Q: What does rev-vdW-DF2 give for solid Zr(C7H15N2O)4 (C7H15N2O has SMILES CCN(C)C([O-])=NC(C)C) (molecular crystal, space group P21/c, 4 formula units per primitive cell, hypothetical packing copied from the Hf analogue)?
A: The average Zr–O bond length is 2.219 Å, the average Zr–N bond length is 2.302 Å, the shortest intermolecular N···H distance is 2.52 Å, the shortest intermolecular hydrogen–hydrogen contact distance is 2.11 Å and the shortest intermolecular O···H distance is 2.48 Å.